Computed values

ordered Zr0.5Ti0.5S2 (P21212, orthorhombic) by revPBE (remark: doubtful: it includes the strain energy of another functional's geometry) => total energy with respect to the P4/nbm structure -128.6 meV per atom